{"compound": "Si-substituted Pca2₁ HfO2, 6.25% of cation sites", "system": "(111) film at 0% biaxial strain, one quasi-random Hf30Si2O64 cell", "method": "r²SCAN+rVV10", "volume per cation site [Å³]": 32.94, "mean polar displacement of the anions from their fluorite sites [Å]": 0.221, "mean in-plane stress (positive if tensile) [GPa]": -0.4}
{"compound": "vacancy-compensated Ca-doped Pca2₁ Hf0.5Zr0.5O2, Ca on 3.12% of cation sites and vacancies on 1.56% of O sites", "system": "(111) film at +1% biaxial strain, one quasi-random Zr16Hf15CaO63 cell, uniform polarization reversal with oxygen crossing the cation planes, through Pbcm", "method": "r²SCAN+rVV10", "volume per cation site (at the transition state) [Å³]": 33.49, "computed band gap (at the transition state) [eV]": 3.92}
{"compound": "B-doped wurtzite GaN with B on 4.17% of cation sites", "system": "(0001) film at -3% biaxial strain, one quasi-random Ga46B2N48 cell, uniform polarization reversal through the layered hexagonal structure", "method": "r²SCAN+rVV10", "volume per cation site (at the transition state) [Å³]": 23.90, "c/a ratio (at the transition state)": 1.934, "computed band gap (at the transition state) [eV]": 2.09}
{"compound": "Ge-substituted Pca2₁ ZrO2, 6.25% of cation sites", "system": "(111) film at +2% biaxial strain, one quasi-random Zr30Ge2O64 cell, uniform polarization reversal with the polar and spacer layers swapping roles", "method": "r²SCAN+rVV10", "remark": "the polar phase is strongly distorted", "volume per cation site (at the transition state) [Å³]": 34.35, "computed band gap (at the transition state) [eV]": 4.52}
{"compound": "monoclinic P21/c Hf0.5Zr0.5O2 with 6.25% cation-site Al doping and 1.56% of O sites vacant for charge compensation", "system": "clamped to the polar phase's (111) plane at +3% biaxial strain, in its own lowest orientation, one quasi-random Hf15Zr15Al2O63 cell", "method": "r²SCAN+rVV10", "volume per cation site [Å³]": 33.69, "mean in-plane stress (positive if tensile) [GPa]": -0.3}
{"compound": "wurtzite AlN with 16.7% Mg and 8.33% V on the cation sublattice", "system": "stress-free, one quasi-random Al36Mg8V4N48 cell, lowest unconstrained path found for polarization reversal in 48 formula units", "method": "r²SCAN+rVV10", "volume per cation site (at the transition state) [Å³]": 21.88, "c/a ratio (at the transition state)": 1.585, "computed band gap (at the transition state) [eV]": 1.06}
{"compound": "La-doped wurtzite Al0.75Sc0.25N with La on 2.08% of cation sites", "system": "stress-free, one quasi-random Al35Sc12LaN48 cell", "method": "r²SCAN+rVV10", "volume per cation site [Å³]": 22.79, "c/a ratio": 1.556, "mean internal parameter u": 0.3905}
{"compound": "NaCl-type AlN with Y substituting 16.7% of the cations", "system": "stress-free, one quasi-random Al40Y8N48 cell", "method": "r²SCAN+rVV10", "volume per cation site [Å³]": 18.90}
{"compound": "polar orthorhombic (Pca21) Hf0.5Zr0.5O2 with Cd on 9.38% of the cation sites and compensating vacancies on 4.69% of the O sites", "system": "stress-free, one quasi-random Zr15Hf14Cd3O61 cell", "method": "r²SCAN+rVV10", "remark": "the polar phase is strongly distorted; a more distorted form of the stress-free polar phase is lower", "volume per cation site [Å³]": 33.88, "mean polar displacement of the anions from their fluorite sites [Å]": 0.182}
{"compound": "Ga-doped wurtzite Al0.67Sc0.33N with Ga on 50% of cation sites", "system": "stress-free, one quasi-random Ga24Sc16Al8N48 cell", "method": "r²SCAN+rVV10", "volume per cation site [Å³]": 24.10, "c/a ratio": 1.567, "mean internal parameter u": 0.3876}
{"compound": "planar-constrained hexagonal h-ZnO with 16.7% of the cations replaced by Mg", "system": "stress-free, one quasi-random Zn40Mg8O48 cell", "method": "r²SCAN+rVV10", "volume per cation site [Å³]": 22.31, "c/a ratio": 1.281}
{"compound": "Zr-substituted wurtzite GaN (cation-site fraction 6.25%) with compensating cation vacancies (cation-site fraction 2.08%)", "system": "stress-free, one quasi-random Ga44Zr3N48 cell, lowest unconstrained path found for polarization reversal in 48 formula units", "method": "r²SCAN+rVV10", "volume per cation site (at the transition state) [Å³]": 23.60, "c/a ratio (at the transition state)": 1.633, "computed band gap (at the transition state) [eV]": 1.35}
{"compound": "zinc blende AlN with Ca on 4.17% of the cation sites and Ta on 2.08% of the cation sites", "system": "stress-free, one quasi-random Al45Ca2TaN48 cell", "method": "r²SCAN+rVV10", "volume per cation site [Å³]": 21.46}
{"compound": "tetragonal (P42/nmc) ZrO2 with Mg on 3.12% of the cation sites and compensating vacancies on 1.56% of the O sites", "system": "clamped to the polar phase's (001) plane at -3% biaxial strain, in its own lowest orientation, one quasi-random Zr31MgO63 cell", "method": "r²SCAN+rVV10", "volume per cation site [Å³]": 32.72, "mean in-plane stress (positive if tensile) [GPa]": -8.6}
{"compound": "ZrO2:(In,Nb) in the polar Pca2₁ phase, on 6.25% and 6.25% of cation sites respectively", "system": "stress-free, one quasi-random Zr28In2Nb2O64 cell, uniform polarization reversal with oxygen crossing the cation planes, through Pbcm", "method": "r²SCAN+rVV10", "volume per cation site (at the transition state) [Å³]": 33.00, "computed band gap (at the transition state) [eV]": 3.78}
{"compound": "orthorhombic antipolar Hf0.5Zr0.5O2 (space group No. 61, Pbca) containing silicon on 6.25% of its cation sites", "system": "clamped to the polar phase's (111) plane at -3% biaxial strain, in its own lowest orientation, one quasi-random Hf15Zr15Si2O64 cell", "method": "r²SCAN+rVV10", "volume per cation site [Å³]": 32.00, "mean in-plane stress (positive if tensile) [GPa]": -9.4}
{"compound": "monoclinic P21/c Hf0.5Zr0.5O2 with 3.12% cation-site Sr doping and 1.56% of O sites vacant for charge compensation", "system": "clamped to the polar phase's (111) plane at -1% biaxial strain, in its own lowest orientation, one quasi-random Zr16Hf15SrO63 cell", "method": "r²SCAN+rVV10", "remark": "the monoclinic phase is strongly distorted", "volume per cation site [Å³]": 34.97, "mean in-plane stress (positive if tensile) [GPa]": 0.0}
{"compound": "polar orthorhombic (Pca21) ZrO2 with Y on 6.25% of the cation sites, Si on 3.12% of the cation sites and compensating vacancies on 1.56% of the O sites", "system": "stress-free, one quasi-random Zr29Y2SiO63 cell", "method": "r²SCAN+rVV10", "volume per cation site [Å³]": 34.14, "mean polar displacement of the anions from their fluorite sites [Å]": 0.243}
{"compound": "planar-constrained hexagonal h-Al0.83Sc0.17N with 8.33% of the cations replaced by Ga", "system": "stress-free, one quasi-random Al36Sc8Ga4N48 cell", "method": "r²SCAN+rVV10", "volume per cation site [Å³]": 20.78, "c/a ratio": 1.263}
{"compound": "antipolar orthorhombic (Pbca) ZrO2 with Sn on 6.25% of the cation sites and uncompensated vacancies on 3.12% of the O sites", "system": "stress-free, one quasi-random Zr30Sn2O62 cell", "method": "r²SCAN+rVV10", "volume per cation site [Å³]": 33.70}
{"compound": "orthorhombic Pca2_1 Hf0.5Zr0.5O2 with Gd and Ga on 6.25% and 6.25% of the cation sites and compensating V_O on 3.12% of the O sites", "system": "stress-free, one quasi-random Hf14Zr14Gd2Ga2O62 cell, uniform polarization reversal with oxygen crossing the cation planes, through Pbcm", "method": "r²SCAN+rVV10", "remark": "includes an atom's hop to another site; 4f levels left out", "volume per cation site (at the transition state) [Å³]": 32.77, "computed band gap (at the transition state) [eV]": 4.07}
{"compound": "polar orthorhombic (Pca21) Hf0.5Zr0.5O2 with Gd on 12.5% of the cation sites and Nb on 12.5% of the cation sites", "system": "stress-free, one quasi-random Hf12Zr12Gd4Nb4O64 cell, uniform polarization reversal with oxygen crossing the cation planes, through Pbcm", "method": "r²SCAN+rVV10", "remark": "4f levels left out", "volume per cation site (at the transition state) [Å³]": 33.40, "computed band gap (at the transition state) [eV]": 3.45}
{"compound": "orthorhombic Pca2_1 ZrO2 with Gd and Ti on 6.25% and 3.12% of the cation sites and compensating V_O on 1.56% of the O sites", "system": "stress-free, one quasi-random Zr29Gd2TiO63 cell", "method": "r²SCAN+rVV10", "volume per cation site [Å³]": 34.26, "mean polar displacement of the anions from their fluorite sites [Å]": 0.261}
{"compound": "ZrO2:La (Pca2₁, La on 12.5% of cation sites, 3.12% of O sites vacant for charge balance), dopants filling adjacent (010) cation planes in turn", "system": "stress-free, Zr28La4O62 cell, lowest unconstrained path found for polarization reversal in 32 formula units", "method": "r²SCAN+rVV10", "volume per cation site (at the transition state) [Å³]": 35.37, "computed band gap (at the transition state) [eV]": 3.99}
{"compound": "polar orthorhombic (Pca21) HfO2 with Ba on 3.12% of the cation sites and compensating vacancies on 1.56% of the O sites", "system": "(001) film at -1% biaxial strain, one quasi-random Hf31BaO63 cell, uniform polarization reversal with oxygen crossing the cation planes, through Pbcm", "method": "r²SCAN+rVV10", "volume per cation site (at the transition state) [Å³]": 32.59, "computed band gap (at the transition state) [eV]": 4.10}
{"compound": "wurtzite GaN with Mg on 8.33% of the cation sites and Zr on 8.33% of the cation sites", "system": "stress-free, one quasi-random Ga40Mg4Zr4N48 cell, lowest unconstrained path found for polarization reversal in 48 formula units", "method": "r²SCAN+rVV10", "volume per cation site (at the transition state) [Å³]": 24.02, "c/a ratio (at the transition state)": 1.622, "computed band gap (at the transition state) [eV]": 2.05}
{"compound": "orthorhombic (oIII, Pca2_1) HfO2 with 6.25% of its oxygen sites left vacant without charge compensation", "system": "stress-free, Hf32O60 cell", "method": "r²SCAN+rVV10", "volume per cation site [Å³]": 32.79, "mean polar displacement of the anions from their fluorite sites [Å]": 0.319}
{"compound": "wurtzite GaN with Sc on 33.3% of the cation sites", "system": "(0001) film at -3% biaxial strain, one quasi-random Ga32Sc16N48 cell, lowest unconstrained path found for polarization reversal in 48 formula units", "method": "r²SCAN+rVV10", "volume per cation site (at the transition state) [Å³]": 24.49, "c/a ratio (at the transition state)": 1.726, "computed band gap (at the transition state) [eV]": 2.67}
{"compound": "layered hexagonal (held flat) AlN with Mg on 25% of the cation sites and Zr on 25% of the cation sites", "system": "stress-free, one quasi-random Al24Mg12Zr12N48 cell", "method": "r²SCAN+rVV10", "volume per cation site [Å³]": 22.98, "c/a ratio": 1.249}
{"compound": "polar orthorhombic (Pca21) ZrO2 with Gd on 6.25% of the cation sites and compensating vacancies on 1.56% of the O sites", "system": "(111) film at +1% biaxial strain, one quasi-random Zr30Gd2O63 cell, uniform polarization reversal with the polar and spacer layers swapping roles", "method": "r²SCAN+rVV10", "remark": "4f levels left out", "volume per cation site (at the transition state) [Å³]": 34.63, "computed band gap (at the transition state) [eV]": 4.27}
{"compound": "ZrO2:(Y,Mo) in the polar Pca2₁ phase, on 12.5% and 6.25% of cation sites respectively", "system": "stress-free, one quasi-random Zr26Y4Mo2O64 cell, lowest unconstrained path found for polarization reversal in 32 formula units", "method": "r²SCAN+rVV10", "volume per cation site (at the transition state) [Å³]": 34.83, "computed band gap (at the transition state) [eV]": 2.27}
{"compound": "ZrO2 (Pca2₁)", "system": "(001) film at -1% biaxial strain", "method": "r²SCAN+rVV10", "volume per cation site [Å³]": 33.44, "mean polar displacement of the anions from their fluorite sites [Å]": 0.298, "mean in-plane stress (positive if tensile) [GPa]": -4.8}